Crystal; Symmetry; Functional; Result
orthorhombic RuTa3; Cmcm; r²SCAN; "N(EF) with SOC 0.45 per eV per atom; cohesive energy per atom with spin-orbit coupling (SOC) 7.44 eV/atom"
orthorhombic Ir4BaGe6; Fmm2; r²SCAN; N(EF) with SOC 0.16 per eV per atom
monoclinic RhAcRbO3; C2/m; r²SCAN; N(EF) with SOC 0.15 per eV per atom
tetragonal Au2CuMn; P4/mmm; r²SCAN; N(EF) with SOC 0.31 per eV per atom
tetragonal AuRh4La2Sb3; P-4m2; r²SCAN; N(EF) with SOC 0.48 per eV per atom
BaIr2Al2; P4/nmm; r²SCAN; N(EF) with SOC 0.34 per eV per atom
rhombohedral Hg3YCs2F12; R-3m; r²SCAN; N(EF) with SOC 0.19 per eV per atom
orthorhombic Au3PtPd6; Pbam; r²SCAN; N(EF) with SOC 1.14 per eV per atom
monoclinic BiCoHf3; P21/m; r²SCAN; N(EF) with SOC 0.69 per eV per atom
Mn3Pd12Pt; P4/mmm; r²SCAN; N(EF) with SOC 0.89 per eV per atom
Pd6AuSb; P4/mmm; r²SCAN; N(EF) with SOC 0.68 per eV per atom
monoclinic Sn3BiSe6; P21/m; r²SCAN+rVV10; N(EF) with SOC 0.17 per eV per atom